DFT results

Calculations on PtNb$_{8}$ in Fmmm, No. 69 with GFN1-xTB (tight binding) yield a VRH shear modulus G of 44.46 GPa, a Hill-averaged Young's modulus of 117.4 GPa, a Poisson's ratio (Voigt–Reuss–Hill average) of 0.320, an aggregate compressional wave velocity V$_{P}$ of 4.226 km s⁻¹, a transverse sound velocity v$_{t}$ of the polycrystalline aggregate of 2.172 km s⁻¹ and a Debye temperature derived from elastic moduli of 274.5 K. With MACE-MPA-0 (machine-learned potential), we obtain for WCd$_{3}$N$_{4}$ in I$\bar{4}$2m, No. 121 a VRH shear modulus G of 32.15 GPa, a Hill-averaged Young's modulus of 88.04 GPa, an elastic constant C$_{11}$ of 141.9 GPa, an elastic constant C$_{12}$ of 99.14 GPa, an elastic constant C$_{13}$ of 97.79 GPa and an elastic constant C$_{33}$ of 136.2 GPa. Calculations on beta1-ThK$_{2}$F$_{6}$ with r²SCAN yield a VRH shear modulus G of 21.95 GPa, a Hill-averaged Young's modulus of 57.41 GPa, an elastic constant C$_{11}$ of 73.51 GPa, an elastic constant C$_{12}$ of 37.58 GPa and an elastic constant C$_{13}$ of 24.73 GPa. With SevenNet-l3i5 (machine-learned potential), we obtain for GaInLi$_{2}$Se$_{2}$Te$_{2}$ in C2, No. 5 a VRH shear modulus G of 12.44 GPa, a Hill-averaged Young's modulus of 32.44 GPa, a Poisson's ratio (Voigt–Reuss–Hill average) of 0.303, an aggregate compressional wave velocity V$_{P}$ of 3.173 km s⁻¹, a transverse sound velocity v$_{t}$ of the polycrystalline aggregate of 1.685 km s⁻¹ and a Debye temperature derived from elastic moduli of 182.6 K. With PET-OMAD-S (machine-learned potential), we obtain for GaPtNb in P$\bar{6}$2m, No. 189 a VRH shear modulus G of 55.78 GPa, a Hill-averaged Young's modulus of 152.4 GPa, an elastic constant C$_{11}$ of 283.1 GPa, an elastic constant C$_{12}$ of 167.5 GPa, an elastic constant C$_{13}$ of 171.7 GPa and an elastic constant C$_{33}$ of 184.7 GPa. Calculations on SrKSb in P4/nmm, No. 129 with PBEsol yield a VRH shear modulus G of 6.06 GPa, a Hill-averaged Young's modulus of 16.16 GPa, an elastic constant C$_{11}$ of 30.06 GPa, an elastic constant C$_{12}$ of 2.59 GPa and an elastic constant C$_{13}$ of 13.43 GPa. With SevenNet-l3i5 (machine-learned potential), we obtain for Ni$_{9}$Fe$_{2}$Cr in P4/mmm, No. 123 a VRH shear modulus G of 80.06 GPa, a Hill-averaged Young's modulus of 211.5 GPa, an elastic constant C$_{11}$ of 264.7 GPa, an elastic constant C$_{12}$ of 163.2 GPa, an elastic constant C$_{13}$ of 162.2 GPa and an elastic constant C$_{33}$ of 264.5 GPa. Calculations on Al$_{5}$Ga$_{2}$P$_{4}$As$_{3}$ in R3m, No. 160 with PET-MAD-S 1.6 (machine-learned potential) yield a VRH shear modulus G of 44.04 GPa, a Hill-averaged Young's modulus of 110.3 GPa, an elastic constant C$_{11}$ of 141.1 GPa, an elastic constant C$_{12}$ of 44.95 GPa, an elastic constant C$_{13}$ of 35.63 GPa and an elastic constant C$_{33}$ of 151.9 GPa. With MACE-MPA-0 (machine-learned potential), we obtain for RhFeO$_{4}$ in Imm2, No. 44 a VRH shear modulus G of 58.64 GPa, a Hill-averaged Young's modulus of 157.6 GPa, a Poisson's ratio (Voigt–Reuss–Hill average) of 0.344, an aggregate compressional wave velocity V$_{P}$ of 6.579 km s⁻¹, a transverse sound velocity v$_{t}$ of the polycrystalline aggregate of 3.211 km s⁻¹ and a Debye temperature derived from elastic moduli of 485.3 K. With MACE-MPA-0 (machine-learned potential), we obtain for CoPtNiSi6 in P3m1 a VRH shear modulus G of 38.54 GPa, a Hill-averaged Young's modulus of 107.1 GPa, an elastic constant C$_{11}$ of 210.4 GPa, an elastic constant C$_{12}$ of 126.9 GPa, an elastic constant C$_{13}$ of 138.1 GPa and an elastic constant C$_{33}$ of 236.8 GPa. With PET-OMat-S (machine-learned potential), we obtain for YPd5Ge2 in Immm a VRH shear modulus G of 42.83 GPa, a Hill-averaged Young's modulus of 115.9 GPa, a Poisson's ratio (Voigt–Reuss–Hill average) of 0.353, an aggregate compressional wave velocity V$_{P}$ of 4.542 km s⁻¹, a transverse sound velocity v$_{t}$ of the polycrystalline aggregate of 2.167 km s⁻¹ and a Debye temperature derived from elastic moduli of 279.8 K. With MEAM (force field), we obtain for FeCo7 in Cmmm a VRH shear modulus G of 83.67 GPa, a Hill-averaged Young's modulus of 220.8 GPa, an E − E(Fm$\bar{3}$m) of -0.47 meV atom⁻¹, a Poisson's ratio (Voigt–Reuss–Hill average) of 0.319, an aggregate compressional wave velocity V$_{P}$ of 6.024 km s⁻¹ and a transverse sound velocity v$_{t}$ of the polycrystalline aggregate of 3.103 km s⁻¹.